Calculated properties

formula; space group; system; functional; remark; result
alpha-Al2O3; R-3c; Cl on O's site next to F on O's site, charge -1, spin 1/2, about C1 symmetry, nucleus: O with 4 Al at 1.83 to 2.14 Å, 3.34 Å from the atom with the most spin; PBEsol on HSE06 geometries; this charge is never the stable one; "isotropic ¹⁷O HFCC -38.3 MHz; A_dip(¹⁷O) (A∥ = A_iso + 2A_dip) -3.74 MHz; ¹⁷O C_Q 2.79 MHz; spin density integrated over the atom's Voronoi cell 0.033 electrons"
4H-SiC; -; defect pair of vanadium at the Si position and B at the Si position, energetically preferred configuration in each charge state; HSE06; "the pair may not be bound; not checked against measurements"; "ΔV_rel (q = -2, E_F = E_V) 0.0 Å3; charge-state -2 relaxation volume, Fermi level pinned to the conduction band edge -0.7 Å3; gradient of formation energy against tensile biaxial strain, (001) plane, charge -2, p-type limit (E_F at VBM) 32 meV/%; dE_f/dε for uniaxial stress ∥ [100] (ε > 0 in tension, q = -2, E_F = E_VBM, min. over orientations) 12 meV/%; formation energy change per unit tensile strain under [100] uniaxial stress, highest value over orientations, q = -2, E_F at the valence band maximum 14 meV/%"
In-Ga-O in the amorphous phase (In:Ga at. ratio 2:1); -; "O atom (neighbours Ga at 1.91 Å (which has 4 O), In at 2.15 Å (4 O), In at 2.23 Å (6 O), In at 2.30 Å (5 O); 2.61 Å from the defect) at an O vacancy with one H 2.6 Å away (charge -1; as H on metal; the missing O was bonded to 3 In and 1 Ga; the metals nearest to the vacant site are In at 1.7 Å, Ga at 2.2 Å, In at 2.2 Å, Ga at 2.5 Å and Ga at 3.5 Å)"; LAK on r2SCAN geometries; "such values missed their lab check; a learned potential made the glass; metals trap two of the electrons, and in HSE06 such forms are almost never as stable as charge +1; the sign means little, as η is near 1"; "¹⁷O NMR quadrupolar coupling parameter C_Q -1.67 MHz; electric-field-gradient (EFG) asymmetry η 0.90"
NH2/NH-terminated amorphous Si3N4 after structural rearrangement; -; recoil ejection of N from the surface, outward normal impulse on the nitrogen atom, bound to the surface via 3 silicon neighbors and recessed 2.80 Å from the highest atom, recoil energy 11.79 eV, one trajectory in a 1.16 nm² cell at 0 K; r2SCAN molecular dynamics; a learned potential made the glass; "force on N at 4.35 fs (positive back toward the surface) 6.97 eV/Å; force on N at 9.57 fs (positive back toward the surface) 8.87 eV/Å; force on N at 17.35 fs (positive back toward the surface) 2.49 eV/Å; force on N at 27.85 fs (positive back toward the surface) 1.11 eV/Å; force on N at 41.35 fs (positive back toward the surface) 0.33 eV/Å; force on N at 57.85 fs (positive back toward the surface) 0.15 eV/Å"
Zn diffusion along the coincidence interface of Cu(111) with Ru(0001); -; matched at 13:12 surface cells, rotated by 16.1°, Ru strained by -2.7% and -2.7%; RPBE; "the same calculation in r2SCAN missed its lab check; an idealized interface"; segregation energy from the energetically most favorable site in bulk copper (negative if exothermic) -0.14 eV
bare Ir(111); -; band of the antisymmetric C-H stretch of CH3 bonded to C (4 modes per cell) at the reacting site after the step ZnEt2 → ZnEt* + Et*, 1.0 nm² cell; PBEsol; "such values missed their lab check in r2SCAN+rVV10; the product may have lower forms"; intensity-weighted harmonic frequency ΣI_iω_i/ΣI_i 2970 cm⁻¹
AlSb (F-43m) with Ge on 6.25% of the Al sites (1.1×10²¹ cm⁻³); -; periodic array of neutral dopants, at the undoped r2SCAN+rVV10 lattice, no spin-orbit coupling; HSE06 on r2SCAN geometries; not checked against measurements; calculated forbidden energy gap of the dopant-free host 1.738 eV
bare Rh(111); -; band of the C-O stretch of CO bonded to three Rh (one mode per cell) at the reacting site after the step CoCp(CO)2 → Co(C5H5)(CO)* + CO*, 1.0 nm² cell; PBEsol; "not checked against measurements; the product may have lower forms"; IR intensity per cell with the field normal to the surface 49 km/mol
aqueous cleavage of the Si-O bond of Si(SiH3)3-OH (a cluster model of silicon) by acid hydrolysis with H3O⁺; -; associative attack at 1 molar etchant, with 3 more water molecules included explicitly; ωB97M-V/SMD//B3LYP-D4; "this method missed its lab check; no saddle was found, so a constrained structure stands in for it; probably too high, as the hydronium must stay beside the bond"; "relative electronic energy of TS1 (Si–O bond forming, separated reactants = 0) -3.1 kJ mol⁻¹; electronic energy of the second saddle point (Si-O breaking) relative to the separated-reactant asymptote -3.1 kJ mol⁻¹"
bare (-111) surface of monoclinic ZrO2; -; "C atom (in C4H9S; bonded to 2 H, C and S) of reacted BuSH (split into C4H9S (on Zr) and H (on O)), adsorbed at an areal density of 0.75/nm²"; r2SCAN+rVV10; other products may be lower; "carbon–hydrogen bond length 1.09 Å; r(C-C) 1.52 Å; carbon–sulfur bond length 1.83 Å; vertical offset Δz from the highest non-H atom of the pre-adsorption surface 2.3 Å"
Ga-Zn-O in the amorphous phase (Ga:Zn at. ratio 2:1); -; "Ga atom (bonded to 4 O; 3.84 Å from the defect) (the higher in coupling of 2 such) at an O vacancy with one H 2.5 Å away (charge -1; as H on metal; the missing O was bonded to 2 Ga and 2 Zn; the metals nearest to the vacant site are Zn at 1.6 Å, Ga at 2.1 Å, Ga at 2.2 Å, Zn at 2.4 Å and Ga at 3.6 Å)"; r2SCAN; "such values missed their lab check; a learned potential made the glass; metals trap two of the electrons; the sign means little, as η is near 1"; "⁷¹Ga quadrupolar coupling constant C_Q 17.7 MHz; electric-field-gradient (EFG) asymmetry η 1"
gaseous (SiH2O)3; -; name: cyclotrisiloxane; binary-encounter-Bethe (BEB) theory on G0W0 levels//ωB97X-D3(BJ); this method missed its lab check; peak total electron-impact ionisation cross-section 14.7 Å²
C2H5 adsorbed on Ru(0001) precovered with 11.8 F per nm²; -; 1.02 nm² cell; rev-vdW-DF2; the layer rearranges into a higher form than its reference, and a lower one may exist; "Bader charge on the adsorbate (net) 0.04 e; Δφ on adsorption -0.56 eV; highest adsorbate normal-mode frequency (harmonic approximation) 3059 cm⁻¹"
GaN; -; defect pair of Zn at the Ga position and Al at the Ga position, spin magnetic moments of 1 and 0 μB in charge states 0 and -1, respectively; HISS; such barriers missed their lab check, and real ones can be far lower; classical activation energy for electron capture at charge 0, from the CC diagram 1.51 eV
amorphous In-Zn oxide (In:Zn = 1:3); -; "O atom (bonded to 2 In and 2 Zn; 3.76 Å from the defect) at interstitial H (charge +1; as a hydroxyl; nearest metals Zn at 2.4 Å, Zn at 2.5 Å, In at 2.6 Å, In at 2.7 Å and In at 2.7 Å)"; r2SCAN; "not checked against measurements; a learned potential made the glass; without the cell's charged background, about 0.2 eV higher per unit of positive charge; with the core hole its sign may differ"; "ΔE_B(O 1s, initial state) with respect to the pristine-film O average 0.11 eV; initial-state O 1s core-level shift (CLS) from the same atom's binding energy in the pristine structure 0.06 eV"
Ga-Zn-O in the amorphous phase (Ga:Zn at. ratio 1:5); -; "O atom (bonded to 1 Ga and 3 Zn; 3.08 Å from the defect) at an O vacancy (charge 0; the missing O was bonded to 4 Zn; nearest metals Zn at 1.5 Å, Zn at 1.8 Å, Zn at 1.9 Å, Zn at 2.5 Å and Zn at 3.3 Å)"; r2SCAN; "not checked against measurements; a learned potential made the glass; with the core hole its sign may differ"; "ΔE_B(O 1s, initial state) with respect to the pristine-film O average 0.41 eV; initial-state O 1s core-level shift (CLS) from the same atom's binding energy in the pristine structure 0.06 eV"
Mo(110) (clean); -; "band of the rock of CH3 bonded to Si (mixed with the rock of CH3 bonded to Mo and Si; the higher in wavenumber of 2 such; one mode per cell) at the reacting site after the step SiMe3(NMe2) → SiMe3* + NMe2*, slab model with a cell area of 1.1 nm²"; rev-vdW-DF2; "such values missed their lab check in r2SCAN+rVV10; the product may have lower forms"; harmonic frequency 800 cm⁻¹
GaAs (F-43m) with Mn replacing 3.12% of the Ga atoms (6.9×10²⁰ cm⁻³); -; periodic doping, neutral charge state, lattice vectors held at pristine r2SCAN values, -43m symmetry at the dopant, SOC off; r2SCAN; the same calculation in HSE06 missed its lab check; "Burstein–Moss shift of the undoped host at the same hole concentration in the rigid-band approximation 0.417 eV; optical effective mass of the undoped host at the same hole concentration in the rigid-band approximation 0.409 mₑ; unscreened plasma frequency ħω_p (rigid-band model of the undoped host, same hole density) 1.52 eV"
HfO2; Pca2_1, #29; Mg at the Hf position, spin magnetic moments of 1 and 0 μB in charge states -1 and -2, respectively; HISS; "one charge is never the lowest (negative U); from an extrapolated curve; such barriers missed their lab check, and real ones can be far lower"; hole capture barrier E_b (classical, CCD, initial charge state q = -2) 0.01 eV
bare GaAs(110) + 3.0 Cl/nm²; -; recoil ejection of GaCl from the surface, 5.882 eV outward normal kick, whole GaCl moiety with shared ligands, anchored by 3 Ga-As and 1 Cl-Ga bonds, Ga 1.91 Å below the highest atom, 1.35 nm² cell, 0 K, 1 trajectory; r2SCAN molecular dynamics; -; "largest force drawing GaCl back toward the surface 3.31 eV/Å; outward normal displacement Δz of GaCl at the force maximum 0.610 Å; emission angle θ with respect to the surface normal as the GaCl comes clear 25 deg; E_∥ of GaCl as it clears the surface 0.05 eV; internal (rotational + vibrational) kinetic energy of the ejected GaCl as it comes clear 0.74 eV; kinetic energy of the substrate when the GaCl group clears the surface 0.71 eV"
α-cristobalite SiO2(101) with 4.9 single silanols per nm²; -; "band of the bend of OH bonded to Si (the 2nd highest in wavenumber of 3 such; one mode per cell) at the reacting site after the step O-H* + RuCpEt(CO)2 → O-Ru(C5H5)(CO)2* + C2H6, 1.6 nm² cell"; r2SCAN+rVV10; the product may have lower forms; band composition (share of the assigned motion) 67 %
amorphous indium gallium zinc oxide with an atomic ratio of In:Ga:Zn = 10:1:1; -; "O atom (bonded to 3 In and 1 Zn; 2.82 Å from the defect) at an O vacancy (charge 0; the missing O was bonded to 3 In and 1 Ga; nearest metals Ga at 1.5 Å, In at 2.2 Å, In at 2.2 Å, In at 2.8 Å and In at 3.6 Å)"; HSE06 on r2SCAN geometries; "such values missed their lab check; a learned potential made the glass; the structure isn't a minimum in HSE06; includes a lasting rearrangement of the glass"; ¹⁷O NMR quadrupolar coupling parameter C_Q -1.29 MHz
beta-Ga2O3; C2/m; In on Ga's site next to a vacancy of O, in its lowest form at each charge; HSE06; not checked against measurements; "P_min (q = 0), lowest principal value of the elastic dipole tensor P_ij (P > 0 for expansion) -1.4 eV; intermediate eigenvalue of the elastic dipole tensor in charge state 0 (positive for lattice expansion) 5.8 eV; largest eigenvalue of the defect force-dipole tensor at charge 0 (positive when the defect expands the lattice) 6.5 eV"
Al(N(CH3)2)3I(a) → Al(N(CH3)2)3(a) + I(a) on Al/Cu-terminated η2-CuAl(001) in the b < c < a setting; -; -; rev-vdW-DF2; this method missed its lab check; activation energy from the adsorbed reactant 0.89 eV
amorphous indium gallium zinc oxide with an atomic ratio of In:Ga:Zn = 1:2:1; -; "Ga atom (with a share of the trapped electrons; neighbours O at 1.91, 1.91 and 1.95 Å; nearest metal Ga at 2.48 Å; 1.52 Å from the defect) at an O vacancy (charge 0; the missing O was bonded to 1 In and 2 Ga; nearest metals Ga at 1.5 Å, Ga at 1.8 Å, In at 2.9 Å, In at 2.9 Å and Zn at 3.2 Å)"; HSE06 ΔSCF on r2SCAN geometries; "not checked against measurements; a learned potential made the glass"; ΔE_B(Ga 2p) with respect to the pristine-film Ga average -0.54 eV
a free-standing (-111) film of 6 cation layers cut from monoclinic (P21/c) HfO2; -; bare, doped with 1 Mg for Hf and 1 O vacancy per 44 Å² cell, dopants in the second cation layer; r2SCAN on r2SCAN+rVV10 geometries; "not checked against measurements; includes a move of the O vacancy to the surface"; "E_sol(Mg), rock-salt MgO consumed, monoclinic HfO2 released 1.377 eV per Mg; dopant-induced shift in the vacuum-level step ΔE_vac (dopant side minus far side) -0.76 eV"
SiF3* → SiF2* + F* step on ZrSi2(021) with Si termination and axes c < a < b; -; -; rev-vdW-DF2; the barrier may be too low, as DFT didn't follow the whole path; "Si–F distance in the transition state, breaking bond 2.34 Å; magnitude of the TS imaginary frequency with the slab atoms held fixed 90 cm⁻¹; transition-state net Bader charge of the adsorbate -0.94 e; ZPVE correction to the forward barrier height -0.04 eV"
InGaZnO4 quenched into the amorphous state at 3 K ps⁻¹; -; "In atom (bonded to 5 O; 3.61 Å from the defect) at an O vacancy with one H 3.4 Å away (charge -1; as H on metal; the missing O was bonded to 2 Ga and 2 Zn; the metals nearest to the vacant site are Zn at 1.3 Å, Zn at 1.6 Å, Ga at 2.3 Å, In at 2.8 Å and Ga at 3.2 Å)"; LAK on r2SCAN geometries; "such values missed their lab check, which had only other elements; a learned potential made the glass; it may ionize in a larger cell; metals trap two of the electrons, and in HSE06 such forms are almost never as stable as charge +1"; C_Q (e²qQ/h) of ¹¹⁵In 214 MHz
ZrSiO4; I41/amd; F on O's site, charge 0, spin 1/2, about Cs symmetry, nucleus: O with 1 Si at 1.63 Å and 2 Zr at 2.20 to 2.26 Å, 2.26 Å from the atom with the most spin; DD-PBE0 on HSE06 geometries; this charge is never the stable one; "isotropic ¹⁷O HFCC 5.94 MHz; A_dip(¹⁷O) (A∥ = A_iso + 2A_dip) -0.66 MHz; spin density integrated over the atom's Voronoi cell 0.028 electrons"
orthorhombic antipolar ZrO2 (space group No. 61, Pbca) containing gallium on 12.5% of its cation sites and charge-balancing oxygen vacancies on 3.12% of its O sites; -; coherent with the (111) plane of the polar phase at -2% biaxial strain, in its own most stable orientation, one SQS supercell (Zr28Ga4O62); r2SCAN; "not checked against measurements; the monoclinic phase is strongly distorted"; relative energy ΔE (vs. monoclinic film) 27.3 meV per formula unit
extra Co atom in phosphosilicate glass with one P to eight Si; -; charge state 0, ground-state site in each structural model, averaged over models; r2SCAN; "this method missed its lab check; the glass is a bond-switching model"; distance from Co to its nearest neighbor 1.87 Å
gas-phase ligand exchange WO2Cl2 + Al(N(CH3)2)3 → WO2(N(CH3)2)Cl + Al(N(CH3)2)2Cl; -; -; collision theory for hard spheres 5 Å across; "not checked against measurements; no saddle was found, and the real rate may be far lower; the pair may be trapped as a complex"; "base-10 logarithm of an upper limit to the limiting high-pressure rate constant k_∞ in cm³ molecule⁻¹ s⁻¹ at 100 °C -9.7; base-10 logarithm of an upper limit to the limiting high-pressure rate constant k_∞ in cm³ molecule⁻¹ s⁻¹ at 200 °C -9.6; base-10 logarithm of an upper limit to the limiting high-pressure rate constant k_∞ in cm³ molecule⁻¹ s⁻¹ at 300 °C -9.6; base-10 logarithm of an upper limit to the limiting high-pressure rate constant k_∞ in cm³ molecule⁻¹ s⁻¹ at 400 °C -9.5"